Computed values

crystal	space group	method	remark	electron effective mass [m_e]
Ge2HfN4	Pm	PBEsol	-	0.30
SrMgSeTe	R3m	PBEsol	doubtful	0.17